compound & symmetry & system & experimental value & method & remark & result \\
\hline
CuTeSeCl & P2$_{1}$/c & two-dimensional structure, N = 3 layers & - & HSE06+D3 & - & calculated band-gap energy 2.0 eV \\
Pt$_{3}$AgGa$_{2}$ (1 1 0) & P4/mmm & d$_{slab}$ = 4.0 Å & - & DFT-r2SCAN & - & work function 4.7 eV \\
Ir$_{3}$Co$_{4}$Pt & P4mm & - & - & DFT-PBEsol & - & net magnetic moment μ 0.7 Bohr magnetons per atom \\
Hf$_{2}$TiGeO$_{8}$ & P2/m & neutral O monovacancy (next to 1 Hf and 2 Ti), 24-atom cell, μ$_{i}$ = μ$_{i}$(pure element) & - & DFT-HSE06 & doubtful: it includes the strain energy of another functional's geometry & energy of formation 5.9 eV \\
Pb3ZrTi2O9 & Pm & - & - & DFT-HSE06 & - & calculated widest gap in the density of states around E$_{F}$ 3.324 eV; calculated energy gap between occupied and unoccupied states 3.324 eV \\
ordered Hf$_{0.2}$Zr$_{0.8}$Se$_{2}$ & C2/m & two-dimensional structure, N = 2 layers & - & rVV10 & - & ionization potential (IP) 5.7 eV \\
Ti$_{2}$Ir$_{2}$Au & P4/mbm & Pt substituting for Ir, substitution level 1/12 & - & DFT (LDA) & doubtful: it includes the strain energy of another functional's geometry & ΔE$_{sub}$ -0.4 eV \\
PdNi$_{4}$ & I4/m & - & - & DFT-r2SCAN & - & volume per atom 12 A^3/atom \\
tetragonal Rb₂RuCl₄Br₂(100) & I4/mmm & 7.1 Å film & - & DFT-r2SCAN & - & CBM depth below vacuum 5.7 eV \\
ZrS2 & P21/m & - & ZrS2 (P-3m1): formation enthalpy = -135.3 kcal/mol (298 K) & DFT-HSE06 & - & heat of formation -1.7 eV/atom \\
WOs$_{2}$Ga & P4/mmm & - & - & PET-OMAD-S (machine-learned potential) & - & volume per atom 14 A^3/atom \\
Hf4SSe4Te3 & P1 & Ta substituting for Hf (next to 2 Se and 4 Te), 1 in 8 & - & r2SCAN+D3(BJ) & - & average DOS within approximately ±0.4 eV of the Fermi level 0.261 states/eV per atom \\
CsGaBiH (11$\bar{2}$0) & P3m1 & d$_{slab}$ = 6.8 Å & - & DFT-PBEsol & - & calculated band-gap energy 1.1 eV \\
spinel magnesium orthogermanate & - & H substituting for O, substitution level 1/32 & Mg2GeO4 (spinel, Fd-3m): optical gap = 5.1 eV (film, spectroscopic ellipsometry) & DD-RSH-CAM & doubtful & calculated widest gap in the density of states around E$_{F}$ 3.506 eV \\
ScZr$_{3}$Pd$_{12}$ & P4/mmm & - & - & r2SCAN+rVV10 & - & average DOS within approximately ±0.4 eV of the Fermi level 0.100 states/eV per atom \\
Ca$_{3}$Cu$_{8}$Ga$_{3}$ & P$\bar{1}$ & Hf substituting for Ca (15-fold site), substitution level 1/6 & - & DFT-HSE06 & - & average DOS within approximately ±0.4 eV of the Fermi level 0.344 states/eV per atom \\
Ti2Pt9Pd & P4/mmm & - & - & SG4 & - & average DOS within approximately ±0.4 eV of the Fermi level 0.766 states/eV per atom \\
NbMo$_{11}$Al$_{4}$ & I$\bar{4}$2m & neutral Mo monovacancy (site 1 of 3), 32-atom cell, μ$_{i}$ = μ$_{i}$(pure element) & - & DFT-PBEsol & - & energy of formation 3.8 eV \\
α′-Ag$_{3}$In & Pm$\bar{3}$m & vanadium substituting for Ag, substitution level 1/24 & - & DFT-r2SCAN & doubtful & ΔE$_{sub}$ 0.7 eV \\
FePt$_{5}$ (10$\bar{1}$0) & P$\bar{6}$2m & d$_{slab}$ = 12.4 Å & - & DFT-HSE06 & - & net magnetic moment μ 1.0 Bohr magnetons per atom \\
KNOF$_{2}$ (1 0 0) & Pnma & d$_{slab}$ = 13.8 Å & - & N12 & doubtful: it includes the strain energy of another functional's geometry & specific surface energy 0.1 J/m² \\
Mg3Co4Si4 & I-43m & Zn substituting for Mg, 1 in 12 & - & MS-B86bl & - & average DOS within approximately ±0.4 eV of the Fermi level 0.414 states/eV per atom \\
Cd$_{3}$Hg$_{3}$S$_{4}$Se$_{2}$ & P3m1 & neutral S monovacancy (site 1 of 4), 36-atom host supercell & - & r2SCANh & - & calculated energy gap between occupied and unoccupied states 1.024 eV \\
Tl2TiCl2Br4 & C2/m & (001) surface, 11.7 Å film & - & r2SCAN+rVV10+SOC & - & ionization potential (IP) 6.9 eV \\
BaBi5 & Immm & (100) surface, 7.6 Å film & - & DFT-PBEsol & doubtful: the cell's symmetry or starting geometry may have kept it from a lower structure & work function 3.8 eV \\
Ca$_{4}$Cu$_{3}$NiSi$_{8}$ & C2/m & - & - & DFT-PBEsol & - & average distance from Ni to its 6 nearest neighbors 2.321 angstrom; average distance from Cu to its 6 nearest neighbors 2.370 angstrom \\
Ta$_{2}$Ni$_{3}$Ge (10$\bar{1}$0) & P6$_{3}$/mmc & d$_{slab}$ = 8.4 Å & - & DFT-PBEsol & - & specific surface energy 2.8 J/m² \\
La$_{2}$ZnGe & Fm$\bar{3}$m & neutral Zn-on-La antisite defect, 32-atom cell, μ$_{i}$ = μ$_{i}$(pure element) & - & DFT-PBEsol & - & energy of formation 1.1 eV \\
TiNbGaAl & Pmmm & Sn substituting for Al, substitution level 1/8 & - & DFT-r2SCAN & - & unit-cell parameter a 3.943 angstrom; lattice constant b 4.009 angstrom; length of lattice vector c 4.099 angstrom; mean dopant–neighbour distance over the 12 closest atoms 2.896 angstrom; volumetric strain based on volume per atom 1.249 % \\
Fe2PtPdNi4 & P4/mmm & neutral Pt vacancy, 32-atom cell, from the pure elements & - & DFT-r2SCAN & - & energy of formation 2.6 eV \\
MgPd$_{5}$Ag$_{4}$ (1 0 1) & P4/mmm & d$_{slab}$ = 9.3 Å & - & DFT-r2SCAN & - & average distance from each atom to its closest neighbor 2.723 angstrom; film thickness t from the outermost nuclear positions 8.651 angstrom; min. internuclear distance 2.646 angstrom \\
Sc$_{2}$Cu$_{2}$Sn & Cmmm & - & - & HISS & - & average DOS within approximately ±0.2 eV of the Fermi level 0.510 states/eV per atom \\